Simulation summary

formula, case, method, remark, segregation energy relative to the slab center (negative = favorable) [eV per Ti]
a free-standing (010) film of 6 cation layers cut from polar orthorhombic (Pca21) Hf0.5Zr0.5O2, "polar axis c, Hf and Zr in alternate planes, 2×1 cell, bare, doped with 1 Ti for Hf per 53 Å² cell, dopants in the second cation layer", PBEsol on r2SCAN+rVV10 geometries, the same calculation in r2SCAN+rVV10 missed its lab check, -0.367